gaseous SiCl4(PMe3) (name: tetrachloro(trimethylphosphine)silicon) was studied in G0W0@ωB97X-D3(BJ)//ωB97X-D3(BJ) (remark: not checked against measurements), where its binding energy of occupied level 14, counted from the highest, with levels of like energy grouped equals 23.4 eV, its binding energy of occupied level 15, counted from the highest, with levels of like energy grouped equals 23.9 eV, its binding energy of occupied level 16, counted from the highest, with levels of like energy grouped equals 24.8 eV, its binding energy of occupied level 17, counted from the highest, with levels of like energy grouped equals 25.2 eV and its binding energy of occupied level 18, counted from the highest, with levels of like energy grouped equals 26.0 eV.